DFT results

Crystal  Space group  Case  Method  Remark  Result  experiment
LiVCl3  P6322  transition: Néel  r²SCAN+U+rVV10 fit to orders, mean field  -  MFA antiferromagnetic transition temperature T_N by energy-mapping analysis 568 K  -
Ac₂O₇Pb₂  Fd3̄m  -  DFT-r2SCAN  -  formation enthalpy -2.3 eV atom⁻¹  -
Al₃Ca  Pm3̄m  without spin polarization  DFT-r2SCAN  -  formation enthalpy -0.1 eV atom⁻¹  -
β-Li₃PS₄  -  -  DFT-r2SCAN  -  formation enthalpy -1.1 eV atom⁻¹  -
Al₂AsBi  I4̄2d  -  DFT-HSE06  -  computed minimum vertical gap between the valence and conduction bands 1.40 eV  -
Li₃RhSi  R3m  -  r²SCAN+rVV10  -  net magnetic moment μ 0.0 Bohr magnetons per atom  -
Mg₂MnMoO₆  R3  -  DFT-r2SCAN  -  net magnetic moment μ 0.0 Bohr magnetons per atom  -
Cl₂O·H₂O  Imm2  -  r²SCAN+D4  -  net magnetic moment μ 0.0 Bohr magnetons per atom  -
Au₇In₂Y₃  I4/mmm  -  DFT-r2SCAN  -  net magnetic moment μ 0.0 Bohr magnetons per atom  -
B₂BeH₂O₅  P1  -  r²SCAN0  -  computed band gap E_g 8.5 eV  -
Lu₂MgS₄ thiospinel  -  -  r²SCAN+rVV10  -  formation enthalpy -2.2 eV atom⁻¹  -
AtBrI  P1̄  -  r²SCAN+rVV10  -  formation enthalpy 0.0 eV atom⁻¹  -
InKS₆Sn₂  C2/m  -  DFT-HSE06  -  computed minimum vertical gap between the valence and conduction bands 2.58 eV  -
LuTh2SbO4  P4/mmm  -  DFT-r2SCAN  -  formation enthalpy -3.4 eV atom⁻¹  -
BiNaO₂  Ibam  -  DFT-r2SCAN  -  net magnetic moment μ 0.0 Bohr magnetons per atom  -
Ca₃F₁₂Na₂V₂  Cm  -  r²SCAN+U  -  largest atomic magnetic moment 2.21 μB; saturation magnetisation μ_0M_s 0.00 T; energy change from FM to the most stable non-FM ordering -70.6 meV per magnetic atom  -
CrO₂Rb  R3̄m  -  DFT-r2SCAN  -  largest atomic magnetic moment 2.51 μB; saturation magnetisation μ_0M_s 0.67 T; energy change from FM to the most stable non-FM ordering 0.0 meV per magnetic atom  -
Cl₆KTa  Pmmn  -  r²SCAN+rVV10  -  formation enthalpy -1.8 eV atom⁻¹  -
Na₂Ni₃O₅  C2/m  -  r²SCAN+U  the magnetic order is undecided  net magnetic moment μ 0.2 Bohr magnetons per atom  -
AsFSr₂  Cmcm  -  DFT-r2SCAN  -  V/N 26 A^3/atom  -
berlinite AlO₄P  P3₂21  -  DFT-PBE  -  formation enthalpy -2.6 eV atom⁻¹  formation enthalpy = -1733.4 kJ/mol (berlinite, 298.15 K)
Li₂O₃Ti  Immm  -  DFT-r2SCAN  -  incompressibility 137 GPa  -
Cl₃K  P4/nmm  -  DFT-r2SCAN  -  V/N 34 A^3/atom  -
As₃Y₇  P6₃mc  -  DFT-PBE  -  V/N 27 A^3/atom  -
BrIrS  C2/m  -  r²SCAN+rVV10  -  computed band gap E_g 1.0 eV  -
CoKNiSe₂  C222  -  r²SCAN+rVV10  -  V/N 20 A^3/atom  -
BaTl₂  Imma  -  DFT-r2SCAN  -  calculated density 8.80 g/cm3; energy relative to the most stable decomposition products 12 meV atom⁻¹; cohesive energy 2.57 eV atom⁻¹; Fermi-level density of states 0.26 per eV per atom  -
Br₂Hg  Pnma  -  r²SCAN+rVV10  -  calculated density 6.42 g/cm3; energy relative to the most stable decomposition products 14 meV atom⁻¹; cohesive energy 1.76 eV atom⁻¹  Br2Hg (Cmc21): cohesive energy = 109.1 kcal/mol (298 K); Br2Hg (orthorhombic, Cmc21): density = 6.08 g/cm³
HfO₄Sn  P2₁2₁2  -  r²SCANh  -  computed band gap E_g 4.8 eV  -
CsCaBi  P63/mmc  -  r²SCAN+rVV10  -  computed minimum vertical gap between the valence and conduction bands 0.48 eV  -
F₆FePd  P1̄  -  a test of r²SCAN+U's magnetic order (no splitting calculated)  -  mean AM spin splitting at the HSE06 level 0.000 eV  -
vacancy-ordered double perovskite Br₆Cs₂Zr  -  -  r²SCAN+rVV10  -  calculated density 4.43 g/cm3; energy relative to the most stable decomposition products -99 meV atom⁻¹; cohesive energy 3.75 eV atom⁻¹  -